Computed values

When a (110) slab of cubic Ag1 Au1 Mg1 Y1 (space group F-43m) (9.7 Å film) is calculated with DFT-PBEsol, the surface energy is 1.09 J/m2.

We ran DFT-HSE06 on a (11-20) slab of rhombohedral Ag1 Ba1 Zn2 (space group R-3m) (6.7 Å film) (remark: doubtful: it includes the strain energy of another functional's geometry) and found that its surface energy is 0.63 J/m2.

When the (100) surface of Cu2SnS3 (space group Cmc21) (5.7 Å film) is calculated with PET-MAD-S 1.6 (machine-learned potential), the surface energy is 0.31 J/m2.

We ran MACE-MPA-0+D3(BJ) (machine-learned potential) on a (11-20) slab of rhombohedral Cd3 S1 Se4 Zn2 (space group R3m) (6.2 Å film) and found that its surface energy is 0.49 J/m2.

We ran DFT-r2SCAN on a (101) slab of tetragonal Br2 Cl4 Pd1 Tl2 (space group I4/mmm) (11.3 Å film) and found that its surface energy is 0.09 J/m2.

When the (001) surface of Fe13Si2 (space group C2/m) (14.0 Å film) is calculated with DFT-HSE06 (remark: doubtful: it includes the strain energy of another functional's geometry), the surface energy is 1.93 J/m2.

When the (010) surface of MgCdZn2Se4 (space group Cm) (8.2 Å film) is calculated with DFT-r2SCAN, the surface energy is 0.41 J/m2.

We ran TM on a (110) slab of tetragonal Au2 V3 (space group I4/mmm) (8.6 Å film) (remark: doubtful: it includes the strain energy of another functional's geometry) and found that its surface energy is 2.19 J/m2.

We ran DFT-PBEsol on a (001) slab of monoclinic Ag1 Ba4 Ge1 (space group C2/c) (9.2 Å film) and found that its surface energy is 0.47 J/m2.

We ran DFT-HSE06 on a (11-20) slab of trigonal Ag1 Se2 Y1 (space group P-3m1) (12.1 Å film) and found that its surface energy is 0.58 J/m2.

When a (100) slab of orthorhombic Au1 Sn1 (space group Pnma) (13.0 Å film) is calculated with DFT (LDA) (remark: doubtful: it includes the strain energy of another functional's geometry), the surface energy is 0.86 J/m2.

We ran HSE12s on a (001) slab of monoclinic Br3 Hg1 Rb1 (space group C2/m) (10.2 Å film) (remark: doubtful: it includes the strain energy of another functional's geometry) and found that its surface energy is 0.06 J/m2.

We ran SG4 on a (010) slab of orthorhombic Mg1 Se4 Te1 Zn4 (space group Imm2) (8.2 Å film) (remark: doubtful: it includes the strain energy of another functional's geometry) and found that its surface energy is 0.35 J/m2.

We ran DFT-r2SCAN on a (11-20) slab of hexagonal Pt1 Sb1 Sr1 (space group P-6m2) (6.8 Å film) and found that its surface energy is 0.97 J/m2.

We ran DFT-r2SCAN on a (100) slab of tetragonal Ag1 Pt2 Zn2 (space group P4/mbm) (7.3 Å film) and found that its surface energy is 1.64 J/m2.

When a (010) slab of orthorhombic Al5 Hf1 Rh6 (space group Cmmm) (18.9 Å film) is calculated with DFT-r2SCAN, the surface energy is 1.88 J/m2.